r2SCAN+D3(BJ) predicts that the neutral point defect V_W in NbW2ReSe8 (Imm2) (cell size N_atoms = 24) has a mean outward shift of the defect site's first shell of neighbours of 0.004 Å and a largest shift of a host atom of 0.467 Å.

r2SCAN+rVV10 predicts that BaSr2Mn2Si4O14 (C2) has a largest spin moment on one atom of 3.423 μB.

PBEsol predicts that CePdGa6 (P4/mmm) has a density of states within about 0.4 eV of the Fermi level of 1.467 states/eV per atom.

MACE-MPA-0 (machine-learned potential) gives Sr3CoRh2Ir3Ge6 (F222) a volume of 19.5 Å³ per atom.

PBEsol gives MnNi14As (P4/mmm) a density of states within about 0.4 eV of the Fermi level of 1.399 states/eV per atom, a spin polarisation near the Fermi level of -35.18 % and a largest spin moment on one atom of 3.048 μB.

r2SCAN gives the (100) surface of Ta2Ru5As (Pbam) (10.8 Å film) a mean distance to the nearest neighbour of 2.559 Å, a distance between the film's outermost nuclei of 9.657 Å and a shortest distance between two atoms of 2.487 Å.

PBEsol gives KNaCu2S2 (Imm2) a volume of 19.5 Å³ per atom.

LDA (VWN) gives V2Pt (Fmmm) a calculated band gap of 0.00 eV.

r2SCAN gives NiAg2Zn5 (100) (I4/mmm) (6.0 Å thick film) a work function of 4.58 eV.

r2SCAN gives the point defect Al_Ga in Mg2Pt3Ga2 (R-3m) (1/14 substitution) a density of states within about 0.4 eV of the Fermi level of 0.223 states/eV per atom.

PBEsol+D3(BJ) predicts that AuAsO4 (I-4) has a hole mass (harmonic mean over directions) of 3.425 m_e.

r2SCAN gives a neutral C interstitial in Sr3LaPt8 (Cm) (36-atom cell, from the pure elements) a formation energy of 1.83 eV.

PBEsol predicts that Ag substituting for In in AuIn2 (Fm-3m) (1 in 16) (remark: doubtful) has a substitution energy of 0.49 eV.

PBEsol predicts that LaCoIrGe2 (I-4m2) has a density of states within about 0.4 eV of the Fermi level of 0.634 states/eV per atom.

HSE06 gives In2CrTeO8 (Cmmm) a largest spin moment on one atom of 1.873 μB.

HSE06 gives YbCuSb2 (P4/nmm) (remark: doubtful: it includes the strain energy of another functional's geometry) a formation energy of -0.55 eV per atom.

PBEsol gives the (110) surface of Y3ScIr4 (P4/mmm) (6.9 Å film) a surface energy of 1.69 J/m².

PBEsol predicts that a (10-10)-oriented film of Hf2AlB6 (~9 Å slab cut parallel to the {11-20} planes of the hexagonal parent structure) has a work function of 4.34 eV.

PBEsol predicts that Sr3SSe2 (P-3m1) has a hole mass (harmonic mean over directions) of 0.463 m_e, a shear modulus (Hill average) of 30.86 GPa, a Young's modulus (Hill average) of 76.20 GPa, an elastic constant C11 of 86.52 GPa and an elastic constant C12 of 24.48 GPa.

r2SCAN gives CaPd2In7 (I4/mmm) a formation energy of -0.47 eV per atom.

r2SCAN gives Nb6RhAu (Pm-3) a density of states within about 0.4 eV of the Fermi level of 0.964 states/eV per atom.

r2SCAN gives VWGe4 (110) (C2/m) (9.1 Å thick film) a surface energy of 1.63 J/m².

r2SCAN+SOC predicts that CaMgSb (100) (I4/mmm) (8.8 Å thick film) has a work function of 3.63 eV.

HSE12 predicts that Hf3C (P6322) has a calculated band gap of 0.00 eV.

MS-PBEl gives RuNi2Cu2Al5 (110) (P4/mmm) (8.4 Å thick film) a density of states within about 0.2 eV of the Fermi level of 0.407 states/eV per atom.

PET-OMat-S (machine-learned potential) predicts that CsRbTlSb (Imm2) has a bulk modulus of 10 GPa.

LDA predicts that RhWO5 (Pmma) has a density of states within about 0.4 eV of the Fermi level of 0.360 states/eV per atom and a largest spin moment on one atom of 0.000 μB.

PET-OMat-S (machine-learned potential) predicts that the (001) surface of CaO2 (Immm) (11.4 Å film) has a surface energy of 0.69 J/m².

r2SCAN predicts that TaMoFe4 (10-10) (P-3m1) (12.1 Å thick film) (remark: doubtful) has a density of states within about 0.2 eV of the Fermi level of 0.976 states/eV per atom, a spin polarisation near the Fermi level of -3.63 % and a largest spin moment on one atom of 2.834 μB.

r2SCAN predicts that Mg6CuGa (Amm2) has a density of states within about 0.4 eV of the Fermi level of 0.307 states/eV per atom.

r2SCAN+rVV10 predicts that zinc-blende cadmium selenide (110) (4.3 Å thick film) has a calculated smallest direct gap of 2.244 eV. As measured, bulk CdSe (zincblende, F-43m) has a band gap of 1.7 eV (300 K).

PBEsol+D3(BJ) gives BaSnO2 (Pmmn) (remark: doubtful: it includes the strain energy of another functional's geometry) a formation energy of -2.00 eV per atom.